Q: What does r²SCAN give for substitutional C on the N site in Ga4NPAs2 (No. 25) (1/4 substitution)?
A: The electronic density of states near the Fermi level (within about 0.4 eV) is 0.181 states/eV per atom.

Task: estimate the GGA-PBEsol result for neutral antisite S on the Se sublattice (next to 2 Cu and 2 In) in Cu2InSe2S (No. 9) (calculated in a cell of 36 atoms).
Answer: electronic density of states near the Fermi level (within about 0.4 eV) 0.462 states/eV per atom